Calculated properties

We ran r²SCAN on SnRhSbO6 (P4_2nm) and found that its rms vibrational amplitude of rhodium along a single axis at T = 298 K is 0.047 angstrom, its rms vibrational amplitude of tin along a single axis at T = 298 K is 0.053 angstrom, its rms vibrational amplitude of antimony along a single axis at T = 298 K is 0.050 angstrom and its rms vibrational amplitude of oxygen along a single axis at T = 298 K is 0.074 angstrom.